Simulation summary

Crystal & Symmetry & Method & Result \\
\hline
monoclinic SnHgCu$_{2}$Se$_{3}$S & Cm & r2SCAN & electrons per atom (filled shells, Cu 3d) 9.8; band centre from the Fermi level (filled shells, Cu 3d) -1.98 eV; electrons per atom (filled shells, Hg 5d) 10; band centre from the Fermi level (filled shells, Hg 5d) -7.31 eV; electrons per atom (filled shells, Sn 5s) 1.3; band centre from the Fermi level (filled shells, Sn 5s) -8.65 eV \\
triclinic Ge$_{2}$B$_{2}$O$_{5}$ & P1 & r2SCAN & elastic constant (C45) -6.7 GPa; elastic constant (C46) 11.9 GPa; elastic constant (C56) 3.2 GPa \\
layered perovskite potassium tetrafluoronickelate & - & r2SCAN+U & mean Bader basin volume (K) 18.8 Å³; mean Bader basin volume (Ni) 8.5 Å³; mean Bader basin volume (F) 14.5 Å³ \\
monoclinic Rb$_{2}$Cs$_{3}$AtO$_{6}$ & C2/m & r2SCAN & energy above hull 0.0 meV/atom; density 5.46 g/cm³; formation energy with spin-orbit coupling -1.147 eV/atom \\